{"compound": "Ag2BiGaS4", "space_group": "I-4, #82", "system": "same cell size and shape as Ag2BiGaSe4", "method": "r2SCAN", "mean NN distance [Å]": 2.504, "average S-site bond length (4 nearest neighbors) [Å]": 2.650}
{"compound": "Au3InSnBi", "space_group": "R3, #146", "system": "applied [11-20]–[1-100] shear of +5.4%", "method": "r2SCAN", "mean NN distance [Å]": 2.859, "shortest In nearest-neighbour distance [Å]": 2.860, "first-shell In bond distance (max.) [Å]": 3.177}
{"compound": "TaNbPd3", "space_group": "Cmcm, #63", "system": "same cell size and shape as TaNbAu3", "method": "r2SCAN", "mean NN distance [Å]": 2.844, "average Pd-site bond length (12 nearest neighbors) [Å]": 2.924}
{"compound": "HfTiSe2Te2", "space_group": "P2/m, #10", "system": "+2% strain along [010], no Poisson relaxation", "method": "rVV10", "mean NN distance [Å]": 2.706, "shortest Hf nearest-neighbour distance [Å]": 2.706, "first-shell Hf bond distance (max.) [Å]": 2.889}
{"compound": "Ba3SSe2", "space_group": "P-3m1", "system": "on the lattice of Pb3SSe2", "method": "r2SCAN", "mean NN distance [Å]": 3.042, "average Ba-site bond length (6 nearest neighbors) [Å]": 3.055}
{"compound": "ZrGeO4", "space_group": "I-4m2, #119", "system": "same cell size and shape as ZrSnO4", "method": "r2SCAN", "mean NN distance [Å]": 2.006, "average Ge-site bond length (6 nearest neighbors) [Å]": 2.008}
{"compound": "SrGaH5", "space_group": "P2_1, #4", "system": "same cell size and shape as BaGaH5", "method": "PBEsol", "mean NN distance [Å]": 1.871, "average Sr-site bond length (11 nearest neighbors) [Å]": 2.707}
{"compound": "VSe", "space_group": "P6_3/mmc, #194", "system": "+2% strain along [0001], no Poisson relaxation", "method": "r2SCAN", "remark": "not the ground state", "mean NN distance [Å]": 2.699, "shortest Se nearest-neighbour distance [Å]": 2.699, "first-shell Se bond distance (max.) [Å]": 2.699}